| Crystal | Case | Method | Remark | Base-10 logarithm of the binding constant K at 25 °C |
|---|---|---|---|---|
| [Pb(H₂O)₆]²⁺ + HPO₄²⁻ = [Pb(HPO₄)(H₂O)₃] + 3 H₂O (aqueous) | ligand, in any protonation state: phosphate | DLPNO-CCSD(T)/CBS//B3LYP-D4 plus ωB97M-V/SMD solvation with no outer waters | the same calculation in ωB97M-V/SMD missed its lab check; the method's mean absolute error on like measurements is 9.5 log units | 16.7 |